First-principles data

Formula & Space group & System & Functional & Magnetization M [μ_B/atom] \\
\hline
Ti5Co11 & P4mm & - & AM05 & 0.30 \\
MgCr2Te4 & Fd-3m & pressure: 5 GPa & LDA & 0.86 \\
NiPd & P-3m1 & - & PBEsol & 0.49 \\
CrBiMoSb3 & Pm & - & PBE & 0.52 \\